clean iridium (111) surface, ordered monolayer of the alkyne C6H10 (R-C≡CH → RCC* + ½ H2, R = butyl), 1-molecule cell, 5.24 molecules/nm²; optB88-vdW on rev-vdW-DF2 geometries (remark: not checked against measurements; a thicker slab probably binds a little more strongly); reaction energy per molecule (from the uncoated surface and the gas, negative if favourable): -1.66 eV
bare tetragonal SrTiO3(001), SrO-ended, ordered monolayer of the sulfonic acid C6H6O3S (R-SO3H → RSO3* + H*, R = phenyl, H* on a surface anion), 2-molecule cell, 2.2 molecules/nm²; r²SCAN+rVV10 on rev-vdW-DF2 geometries (remark: not checked against measurements); reaction energy per molecule (from the uncoated surface and the gas, negative if favourable): -3.47 eV
clean nickel (111) surface, ordered monolayer of the phosphonic acid C12H27O3P (R-PO(OH)2 → RPO3* + H2, R = dodecyl), 1-molecule cell, 4.81 molecules/nm²; optB88-vdW on rev-vdW-DF2 geometries (remark: not checked against measurements); reaction energy per molecule (from the uncoated surface and the gas, negative if favourable): -2.18 eV
bare (010) facet of the β polymorph of Ga₂O₃, ordered monolayer of the carboxylic acid C7H6O2 (R-COOH → RCOO* + H*, R = phenyl, H* on a surface anion), 1-molecule cell, 1.46 molecules/nm²; optB88-vdW on rev-vdW-DF2 geometries (remark: not checked against measurements; the uncoated surface has a lower, rebuilt form); reaction energy per molecule (from the uncoated surface and the gas, negative if favourable): -3.44 eV
clean gold (111) surface, ordered monolayer of the amine C8H19N (R-NH2 → RNH2*, R = octyl), 1-molecule cell, 4.58 molecules/nm²; BEEF-vdW on rev-vdW-DF2 geometries (remark: not checked against measurements; without the herringbone reconstruction); reaction energy per molecule (from the uncoated surface and the gas, negative if favourable): -0.71 eV; work function of the uncoated surface: 5.34 eV
clean rhodium (111) surface, ordered monolayer of the carboxylic acid C11H5F17O2 (R-COOH → RCOO* + ½ H2, R = 1H,1H,2H,2H-perfluorodecyl), 1-molecule cell, 2.68 molecules/nm²; rev-vdW-DF2 (remark: not checked against measurements); reaction energy per molecule (from the uncoated surface and the gas, negative if favourable): -1.56 eV; reaction energy per area (from the uncoated surface and the gas, negative if favourable): -4.2 eV/nm²; work function of the uncoated surface: 5.45 eV
bare Pd(111), ordered monolayer of the carboxylic acid C11H5F17O2 (R-COOH → RCOO* + ½ H2, R = 1H,1H,2H,2H-perfluorodecyl), 3.05 molecules per nm², 1 per cell; optB88-vdW on rev-vdW-DF2 geometries (remark: not checked against measurements; r2SCAN+rVV10's magnetism here may be an artefact); reaction energy per molecule (from the uncoated surface and the gas, negative if favourable): -1.51 eV
bare GaN(10-10), ordered monolayer of the phosphonic acid C11H26NO3P (R-PO(OH)2 → RPO3H* + H*, R = 11-aminoundecyl, H* on a surface anion), 3.04 molecules per nm², 1 per cell; optB88-vdW on rev-vdW-DF2 geometries (remark: not checked against measurements; protons moved, so the layer isn't quite the equation's product); reaction energy per molecule (from the uncoated surface and the gas, negative if favourable): -6.58 eV